* α-cristobalite SiO2(101) surface with 4.9 single silanols/nm², etch step (*O)SiF3 + MeOH(g) → *OH + SiF3(OCH3)(g) (MeOH breaking the last Si-O back bond; once the site has reacted with 2 HF), A_cell = 1.63 nm²: HSE06-D3(BJ)//r2SCAN+rVV10 with a CCSD(T) cluster correction (remark: r2SCAN+rVV10 missed its lab check on barriers; a higher saddle may lie on the way; the saddle covers only a later part of the step; the saddle covers only part of the step) Ea,rev (from adsorbed products) 1.06 eV
* non-crystalline Ga2O3, O atom (bonded to 3 Ga; to 2 Ga without the defect; 2.63 Å from the defect) at interstitial H (charge -1; as H on metal; nearest metals Ga at 1.6 Å, Ga at 2.4 Å, Ga at 2.6 Å, Ga at 2.9 Å and Ga at 2.9 Å): LAK on r2SCAN geometries (remark: such values missed their lab check; a learned potential made the glass; the structure isn't a minimum in HSE06; usually not the lowest form at this charge) ¹⁷O quadrupole coupling constant (C_Q) 5.77 MHz
* reaction 3/2 [RhCl(PF3)2]2(g) + 11/2 SiH4(g) → Rh3Si4(s) + 6 PF3(g) + 3/2 SiCl2(g) + 11 H2(g): ωB97M(2) with measured sublimation enthalpies and rev-vdW-DF2's formation energy of the solid (remark: the same calculation in ωB97M-V missed its lab check) reaction enthalpy at 298 K -2.41 eV
* gas-phase reaction BFCl2 → BFCl + Cl: a collision-limit estimate on r2SCAN-D4//PBE0-D3(BJ) (remark: not checked against measurements) log10 k∞ (s⁻¹), upper bound, 200 °C -36.9, log10 k∞ (s⁻¹), upper bound, 300 °C -27.5, log10 k∞ (s⁻¹), upper bound, 400 °C -20.9
* anatase TiO2 (110) (bulk I41/amd, free-standing slab, 18 cation layers), adsorbate-free: one-shot HSE06 on r2SCAN+rVV10 orbitals and geometries (remark: not checked against measurements) surface energy σ (mean of both faces) 1.22 J/m^2
* the reaction SiCl3CH3* → CH3* + SiCl3* on Si-terminated IrSi(011) (axes b < a < c): harmonic transition-state theory on r2SCAN+rVV10//rev-vdW-DF2 (remark: the same calculation in rev-vdW-DF2 missed its lab check on barriers; only an estimate, as no saddle converged) lg(k_fwd/s⁻¹) at 200 °C -0.4, lg(k_fwd/s⁻¹) at 300 °C 1.8, lg(k_fwd/s⁻¹) at 400 °C 3.3, base-10 logarithm of the per-site reverse rate constant in s⁻¹ at 300 °C and unit coverages -11.2, log10 γ at 300 °C, γ = reaction probability per gas-surface collision -9.6
* single Pt adatom on clean TiN(100), no reaction with the surface: RPBE (remark: the same calculation in r2SCAN+rVV10 missed its lab check) adatom binding energy Eb, free-atom reference (positive = bound) 3.43 eV
* cubic BP, Ru at the B position, q = +1: GGA-PBEsol (remark: from a small supercell, whose images affect the defect strongly) nearest-neighbor Ru–P distance (4 P atoms) 2.18 angstrom, stretching force constant between ruthenium and each of its 4 nearest phosphorus atoms 17.1 eV/Å²
* gaseous SnCl(OMe), name: chloro(methoxo)tin: binary-encounter-Bethe (BEB) theory on Hartree-Fock orbitals with an ωB97M-V threshold (remark: not checked against measurements) total cross section for ionization by electron impact at 100 eV 10.8 Å², total cross section for ionization by electron impact at 200 eV 8.43 Å², total cross section for ionization by electron impact at 500 eV 4.89 Å², total cross section for ionization by electron impact at 1000 eV 2.94 Å²
* amorphous InGaZnO4 of low density (5.53 g/cm³), In atom (bonded to 5 O; to 6 O without the defect; 2.50 Å from the defect) at an O vacancy (charge 0; the missing O was bonded to 2 In, 1 Ga and 1 Zn; nearest metals Ga at 1.4 Å, Zn at 1.6 Å, In at 2.5 Å, In at 2.9 Å and Ga at 3.1 Å): LAK on r2SCAN geometries (remark: such values missed their lab check, which had only other elements; a learned potential made the glass) ¹¹⁵In quadrupole coupling C_Q (eQV_zz/h) 151 MHz
* orthorhombic Pca2₁ HfO2, (111) layer strained biaxially by +3%, no domain walls, long axis as 1 and polarization direction as 3, fluorite taken as the nonpolar reference: GGA-PBEsol (remark: not checked against measurements) stiffness coefficient C44 79 GPa, stiffness coefficient C55 50 GPa, stiffness coefficient C66 100 GPa
* reaction TaF5(g) + 5 [Al(CH3)2Cl]2(g) → Ta(s) + 5 Al(CH3)2F(g) + 5 Al(CH3)Cl2(g) + 5 CH3(g): CCSD(T) with measured sublimation enthalpies reaction enthalpy at 298 K 13.70 eV
* amorphous Si3N4 with 4.3 NH2 and 4.3 NH per nm², carrying the product of Mo(PhEt)2 → Mo(PhEt)* + PhEt, H2 adsorbed, in-plane cell area 1.16 nm²: HSE06-D3(BJ)//r2SCAN+rVV10 (remark: not checked against measurements; one patch of a glass that a learned potential made; the precursor's own reaction is doubtful; the slab has a lower form) E_ads of the molecule (negative = bound) -0.15 eV
* amorphous phase of In-Ga-Zn-O with 2:1:1 cation stoichiometry, O atom (neighbours Ga at 1.83 Å (which has 4 O), Zn at 2.01 Å (4 O), In at 2.16 Å (6 O), In at 2.51 Å (6 O); 3.5 Å from the defect) at an O vacancy holding one H (charge -1; as H on metal; the missing O was bonded to 3 In and 1 Zn; nearest metals In at 2.0 Å, In at 2.1 Å, Zn at 2.3 Å, In at 2.5 Å and Zn at 3.3 Å): r²SCAN (remark: such values missed their lab check; a learned potential made the glass; it may ionize in a larger cell; metals trap two of the electrons, and in HSE06 such forms are almost never as stable as charge +1; includes a lasting rearrangement of the glass; the sign means little, as η is near 1) ¹⁷O quadrupole coupling constant (C_Q) -3.76 MHz, ηQ 0.88
* TaC (Fm-3m), interstitial H (H_i) diffusion, excl. tunneling effects: RPBE + harmonic transition-state theory on rescaled r2SCAN geometries and vibrations (remark: not checked against measurements; most of the impurity would be trapped at vacancies, so a measured diffusivity would be lower) log₁₀ D (D in m²/s) at 100 °C -10.1, log₁₀ D (D in m²/s) at 400 °C -8.5, log₁₀ D (D in m²/s) at 800 °C -7.7, activation energy for diffusion from the Arrhenius slope at 400 °C 0.28 eV, base-10 logarithm of the Arrhenius prefactor for diffusion in m²/s at 400 °C -6.4
* gaseous BMe(OMe)2, name: dimethoxy(methyl)borane: binary-encounter-Bethe (BEB) theory on Hartree-Fock orbitals with an ωB97M-V threshold (remark: not checked against measurements) total cross section for ionization by electron impact at 100 eV 12.7 Å², total cross section for ionization by electron impact at 200 eV 10.4 Å², total cross section for ionization by electron impact at 500 eV 6.30 Å², total cross section for ionization by electron impact at 1000 eV 3.86 Å²
* the reaction CH3C(CH)CH3* → CH3C(C)CH3* + H* on Ru(10-15): rev-vdW-DF2 (remark: not checked against measurements) ΔEr (each adsorbed species calculated separately) -0.55 eV
* gaseous RhCl(CO)⁻, doublet, anion of: carbonylchlororhodium: ωB97X-D3(BJ) distance between Rh and Cl 2.362 angstrom, distance between Rh and C 1.805 angstrom, θ(C–Rh–Cl) 179 °
* acetone adsorbed on bare Co(0001), coverage 1.19 per nm², intact: vdW-DF2 (remark: the same calculation in r2SCAN+rVV10 missed its lab check) Ead (negative values indicate attraction to the surface) -0.27 eV
* an N dangling bond (backed by two Ga and one Al) near the interface of Si3N4 on the polar faces of Al0.25Ga0.75N, 0.9 Å into the Al0.25Ga0.75N from interface 2, the N face, (000-1), of Al0.25Ga0.75N against Si3N4, total charge 0, reaction: N• + H2 → N-H + H: HSE (remark: one path at one site in one model; the released atom ends up bonded, not free; an end point may not be fully relaxed; more than one step, with one saddle converged; not checked against measurements) energy at the top of the minimum-energy path relative to the unreacted neutral dangling bond and isolated H2 0.43 eV
* PbSe (Fm-3m), (111) coherent twin boundary with a cation twin plane, periodic images 28 Å apart: TASK on r2SCAN geometries (remark: not checked against measurements; a shift away from the gap comes only from the repetition) theoretical band gap reduction -0.002 eV, valence band maximum relative to that of the perfect crystal -0.046 eV, conduction-band-edge shift with respect to the defect-free crystal, ΔE_CBM -0.044 eV
* distorted, bare (100) slab of cubic TaN, surface Ta atom (bonded to 5 N, and to Cl of the adsorbate; 0.7 Å below the adsorbate-free surface's top heavy atom; one of 2 alike) beside intact adsorbed MoO2Cl2, areal coverage of 0.65 per square nanometer: r2SCAN+rVV10 (remark: the thin slab distorts; the surface is metastable, as it has a lower form) minimum bond distance r_min(Ta–N) 2.14 angstrom, length of the longest tantalum–nitrogen bond 2.28 angstrom, distance from surface Ta to the bonded Cl atom of the adsorbate 2.51 angstrom
* Hf0.25Zr0.75O2, polar orthorhombic Pca21 structure, O sublattice 4.69% vacant with no charge compensation, σ = 0, Zr24Hf8O61 SQS (one configuration), homogeneous P reversal through P4_2/nmc: r2SCAN+rVV10 (remark: this method missed its lab check; real films switch at far lower fields) intrinsic coercive field from the maximum slope of the switching path, forward 12.6 MV/cm, intrinsic Ec from the steepest slope of the path (backward) 12.8 MV/cm
* glassy Ta2O5, reaction Ta-O + H2O → Ta-OH + H-O of one molecule with one Ta-O bond, with the unreacted molecule adjacent to a single typical 2.07 Å bond, target Ta 6-fold coordinated by O, leaving O 3-fold by Ta at 106° and 106° to the bond: r2SCAN+rVV10 (remark: a learned potential made the glass; other bonds change too) net Bader charge of the tantalum atom under attack 2.96 e, Bader charge q(O) of the leaving atom -1.24 e, net atomic charge of the molecule's O from Bader analysis -1.33 e, atoms-in-molecules (AIM) net charge of the transferred hydrogen 0.66 e
* N_O in amorphous Ga-Zn oxide (Ga:Zn = 1:5), O site originally coordinated by four Zn atoms at 1.82, 2.05, 2.12 and 2.18 Å: HSE (remark: a learned potential made the glass; not checked against measurements, and a related check on crystals missed; a single hole may be bound too weakly; one site in one model) (0/+) thermodynamic transition level below the conduction band edge 1.59 eV, (−/0) thermodynamic transition level below the conduction band edge 1.01 eV, (0/+) thermodynamic transition level above the valence band edge 0.90 eV, (−/0) thermodynamic transition level above the valence band edge 1.48 eV
* O2 on Se's site in free-standing monolayer 1T-HfSe2: r2SCAN+rVV10 + SOC (remark: the same atoms are lower as another defect; such values missed their lab check) (2−/0) thermodynamic transition level above the valence band edge 0.34 eV, (2−/0) thermodynamic transition level below the conduction band edge 0.44 eV, CTL (0/-2) w.r.t. vacuum -5.38 eV
* bare NiSi(010), in the setting Pnma, whose b is the shortest axis, Cl atom (bonded to Al, and to Ni of the surface) of intact adsorbed AlCl3, coverage 0.89 per nm²: PBEsol ΔSCF on r2SCAN+rVV10 geometries (remark: not checked against measurements; the thin slab distorts; the surface is metastable, as it has a lower form) BE(Cl 2p3/2) + Φ(adsorbate-free surface) − BE(Cl 2p3/2, Cl bonded to Al in AlCl3 gas) -2.70 eV
* YVB4 (Pbam), r2SCAN-relaxed structure, c < a < b: GGA-PBEsol product of bulk resistivity and electron mean free path for current along a, with constant mean free path 64.7 ×10⁻¹⁶ Ω m², ρ₀λ product along b (constant mean free path approximation) 38.4 ×10⁻¹⁶ Ω m², (ρ₀λ)_c, constant mean free path 32.3 ×10⁻¹⁶ Ω m², resistivity-mean free path product ρλ in the constant-λ approximation (from the orientationally averaged conductivity) 41.4 ×10⁻¹⁶ Ω m²
* the gas-phase dissociation AsO2H → As(O)H + O: CCSD(T)//ωB97X-D3(BJ) (remark: not checked against measurements) ΔE_diss(0 K) 3.66 eV
* H-passivated Si(100)-2×1 with each dimer atom bonded to one H, (tert-butyl)phosphine adsorbed, 1.18 nm² supercell, gas pressure 10 Pa: transition-state theory on ωB97M-V//r2SCAN+rVV10 (remark: not checked against measurements) log10 of the equilibrium site occupancy (fraction of sites) by the intact molecule at 250 °C, neglecting reactions -8.7
* intermediate of the gas-phase ligand exchange WF6 + Al(N(CH3)2)3 → W(N(CH3)2)F5 + Al(N(CH3)2)2F, spin singlet, original and newly formed bonds coexisting: ωB97X-D3(BJ) distance between the W and F atoms whose bond is broken in the reaction 2.13 angstrom, W–F Mayer BO (bond cleaved in the reaction) 0.44, distance between the Al and N atoms whose bond is broken in the reaction 1.97 angstrom, Al–N Mayer BO (bond cleaved in the reaction) 0.56, tungsten–nitrogen distance for the bond that the reaction forms 2.18 angstrom, MBO(W–N) for the bond formed during the reaction 0.76
* gas-phase dissociative ionization e⁻ + Ru(chd)(CO)2 → Ru(chd)(CO) + CO⁺ + 2 e⁻, chd: 1,3-cyclohexadiene: ωB97M-V//ωB97X-D3(BJ) (remark: not checked against measurements) thermodynamic threshold energy at 0 K 15.97 eV